{"formula": "m-HfO2(-111) surface without adsorbates", "case": "band of the symmetric Hf-O stretch of O bonded to two Hf (one mode per cell) at the reacting site after the step HfCl3* → HfCl2* + Cl* (earlier: HfCl4 dissociates at its bond to Cl), supercell cross-section 1.3 nm²", "xc": "DFT (PBEsol)", "remark": "not checked against measurements; the product may have lower forms; rough, from few k-points", "infrared band strength per cell, summed over the two in-plane axes [km/mol]": 110}
{"formula": "near-interface V_O, amorphous HfO2 on 1L WSe2", "case": "6.3 Å into the amorphous HfO2 from interface 1, total charge 0, reaction: among the atoms of the O vacancy + H2, a step that breaks Hf-O, Hf-O, Hf-O and Hf-H and forms Hf-H and Hf-O", "xc": "r2SCAN+rVV10", "remark": "one path at one site in one model; the H2 is bound to the site; not checked against measurements", "final-state energy relative to the isolated neutral site and gas-phase H2 [eV]": -1.33}
{"formula": "α-cristobalite SiO2(101) with 4.9 single silanols per nm²", "case": "band of the bend of OH bonded to Si (mixed with the Si-O stretch of OH bonded to Si; motion of the slab's own bonds; one mode per cell) at the reacting site before the step O-H* + Hf(NEt2)4 → O-Hf(NEt2)3* + HNEt2, 1.6 nm² cell", "xc": "r2SCAN+rVV10", "remark": "such values missed their lab check in r2SCAN+rVV10", "harm. freq. [1/cm]": 983}
{"formula": "(NH2 + H)/AlN(10-10) (one Al-NH2 bond per top Al, one N-H bond per top N)", "case": "C atom (in C2H8AlN2; bonded to 2 H, C and Al) of the adsorbed product of the step N-AlEt2* + N2H4 → N-AlEt(NHNH2)* + C2H6 (earlier: AlEt3 monomer binds at N-H and loses Et as C2H6), areal coverage of 1.08 per square nanometer", "xc": "r2SCAN+rVV10", "remark": "the product may have lower forms", "C–H bond length [Å]": 1.10, "bonded C–C distance [Å]": 1.54, "C–Al bond length [Å]": 2.00, "z coordinate relative to the highest non-hydrogen atom of the slab without adsorbate [Å]": 1.4}
{"formula": "cubic copper", "sg": "Fm-3m", "case": "(100) cleavage with F occupying interstitial sites on the fracture plane, 1 F per 4 primitive in-plane unit cells (planar density 3.92 × 10¹⁴ cm⁻²), electrically neutral cell, fracture plane between layers initially 1.79 Å apart", "xc": "DFT (r2SCAN)", "traction at a rigid opening displacement of 0.25 Å [GPa]": 11.8, "traction at a rigid opening displacement of 0.45 Å [GPa]": 14.1, "traction at a rigid opening displacement of 0.49 Å [GPa]": 14.1, "traction at a rigid opening displacement of 0.65 Å [GPa]": 13.5, "traction at a rigid opening displacement of 0.9 Å [GPa]": 11.3, "traction at a rigid opening displacement of 1.4 Å [GPa]": 6.70}
{"formula": "supported Sb_3 cluster on a single layer of MoTe2", "case": "without surface reaction", "xc": "r2SCAN+rVV10", "remark": "this method missed its lab check", "heaped or upright minus flat-lying energy difference [eV]": 0.29}
{"formula": "alpha-alumina", "case": "F_{O}-Zn_{Al} pair, charge -1, spin 1/2, about C1 symmetry, nucleus: O with 4 Al at 1.85 to 2.02 Å, 3.1 Å from the atom with the most spin", "xc": "hybrid DFT (HSE06)", "remark": "this charge is never the stable one", "PAW-sphere p spin population of the atom [electrons]": 0.028}
{"formula": "tetragonal barium titanate", "sg": "P4mm", "case": "brittle cleavage parallel to the (101) crystallographic plane, tetragonal perovskite structure, cleaved between planes 0.05 Å apart, O-terminated on both sides", "xc": "DFT (r2SCAN)", "remark": "in r2SCAN the structure is unstable, or nearly so, even before it's strained", "largest site magnetic moment with the two halves pulled rigidly apart by 2.6 Å [μB]": 0.12, "largest site magnetic moment with the two halves pulled rigidly apart by 3.6 Å [μB]": 0.21}
{"formula": "alpha-germanium", "case": "C_{Ge}-S_{Ge} pair, at the measured lattice, charge +1, spin 1/2, about C3v symmetry, nucleus: Ge with 4 Ge at 2.44 to 2.50 Å, 3.9 Å from the atom with the most spin, mean of 6 alike", "xc": "hybrid DFT (HSE06)", "remark": "the isotropic part lacks core polarization", "⁷³Ge principal hyperfine coupling constant of smallest magnitude [MHz]": -3.88, "germanium-73 hyperfine tensor eigenvalue with the middle absolute value [MHz]": -4.01, "principal component of A(⁷³Ge) with the largest absolute value [MHz]": -5.33}
{"formula": "wurtzite-phase Al0.67Sc0.33N (0001) layer between two grounded Ti-terminated TiN (111) contacts", "case": "8 cation planes thick, ordered alloy with zigzag chains of the rarer cation, rock-salt TiN strained to fit the film, abrupt single-domain model, with Sc in place of all the outermost cations at its top interface, polarized toward the top interface, planes counted from the interface that the polarization points away from", "xc": "r2SCAN+rVV10", "remark": "not checked against measurements; the electrode is strained by up to 5.6%", "DOS(EF) of cation plane 7 [per eV per cation]": 0.011, "DOS(EF) of cation plane 8 [per eV per cation]": 0.097}
{"formula": "regular (non-defect) O atom near the Si4O5N2-on-Si(001) interface", "case": "0.2 Å into the Si from interface 1, total charge +1, reaction: H in a bond of the channel → H on the interface's O", "xc": "hybrid DFT (HSE06)", "remark": "one path at one site in one model; an end point may not be fully relaxed; the reactants have a lower arrangement; not checked against measurements", "reaction energy [eV]": -0.28}
{"formula": "Zr2Al2O7 (amorphous)", "case": "reaction Zr-O + NH3 → Zr-NH2 + H-O of one molecule with one Zr-O bond, reacting bond 2.03 Å long, chosen for low transition-state and product energies, attacked atom Zr bonded to 7 O, leaving atom O bonded to 1 Al and 2 Zr, angles 104° and 129° to the bond", "xc": "PBE0-D3(BJ) on r2SCAN+rVV10 geometries", "remark": "a learned potential made the glass; the attacked bond doesn't fully break", "calculated supercell bandgap at the Γ point in the transition state [eV]": 5.47, "calculated Γ–Γ gap of the periodic cell in the product configuration [eV]": 5.73}
{"formula": "substitutional fluorine impurity (F_O) in amorphous InGaZnO4", "case": "at an O site with original In–O bond lengths of 2.05, 2.06 and 2.12 Å, EF at the CBM, referenced to ½F2 and ½O2", "xc": "HSE06 (relaxed in HSE06)", "remark": "a learned potential made the glass; not checked against measurements; one site in one model", "formation energy in charge state +1 [eV]": -0.88}
{"formula": "rhombohedral LaAlO3", "sg": "R-3c", "case": "Ga on La's site", "xc": "DD-RSH-CAM", "remark": "r2SCAN misplaces the host's 4f levels; the host's gap may be too wide", "(0/-2) CTL above the VBM [eV]": 4.15, "(0/-2) CTL below the CBM [eV]": 2.27}
{"formula": "non-crystalline In-Ga oxide of metal composition In:Ga = 1:5", "case": "H atom (neighbours In at 1.68 Å (which has 4 O), Ga at 2.17 Å (3 O); nearest O at 2.46 and 2.49 Å) at an O vacancy holding one H (charge -1; as H on metal; the missing O was bonded to 1 In and 2 Ga; nearest metals Ga at 1.4 Å, Ga at 1.6 Å, In at 2.4 Å, Ga at 2.8 Å and Ga at 3.4 Å)", "xc": "LAK on r2SCAN geometries", "remark": "such values missed their lab check, which had only other elements; a learned potential made the glass; metals trap two of the electrons, and in HSE06 such forms are almost never as stable as charge +1", "²H NMR quadrupolar coupling parameter C_Q [MHz]": 0.079, "ηQ": 0.18}
{"formula": "hexagonal zirconium", "sg": "P63/mmc", "case": "point defect Na_{Zr}", "xc": "RPBE on r2SCAN geometries", "remark": "not checked against measurements", "E_sol(Na) vs. bulk Na [eV]": 1.62}